Simulation summary

## bare (100) face of TiN, surface Ti atom (bonded to 5 N, and to C of the adsorbate; 0.1 Å above the adsorbate-free surface's top heavy atom) beside intact adsorbed CH3, surface concentration Γ = 0.86 nm⁻²
r²SCAN+rVV10 results
minimum bond distance r_min(Ti–N): 2.12 Å
d_max(Ti–N): 2.27 Å
d(Ti–C_ads): 2.16 Å